First-principles data

[MEAM (force field)] FeCoNi (C2/m) (remark: without LO-TO splitting): highest zone-center phonon frequency = 290 cm-1
[PET-OMat-S (machine-learned potential)] In₃Ga₂P₂As₃ (R3m) (remark: without LO-TO splitting): highest zone-center phonon frequency = 316 cm-1
[GGA-PBE] Co₆MoSi₆ (P6/mmm) (remark: without LO-TO splitting): highest zone-center phonon frequency = 483 cm-1
[GGA-PBE] CoPdGeSi (P4mm) (remark: without LO-TO splitting): highest zone-center phonon frequency = 338 cm-1
[GGA-PBE] NiAuSn₈ (C222) (remark: without LO-TO splitting): highest zone-center phonon frequency = 161 cm-1
[PET-OMat-S (machine-learned potential)] PtNiGeSi (Pmn2₁) (remark: without LO-TO splitting): highest zone-center phonon frequency = 350 cm-1
[GGA-PBE] YSc₂In₂N₅ (C2/m) (remark: without LO-TO splitting): highest zone-center phonon frequency = 560 cm-1
[GGA-PBEsol] MgAg (R3̄m) (remark: without LO-TO splitting): highest zone-center phonon frequency = 232 cm-1
[GGA-PBE] MgCdZnO₃ (P3m1) (remark: without LO-TO splitting): highest zone-center phonon frequency = 571 cm-1
[GGA-PBE] Fe₃Co₂Pt (P4/mmm) (remark: without LO-TO splitting): highest zone-center phonon frequency = 264 cm-1
[PET-MAD-S 1.6 (machine-learned potential)] WTiO₄ (Cmmm) (remark: without LO-TO splitting): highest zone-center phonon frequency = 694 cm-1
[PET-OMat-S (machine-learned potential)] Ti₂HfCN₂ (Imm2) (remark: without LO-TO splitting): highest zone-center phonon frequency = 659 cm-1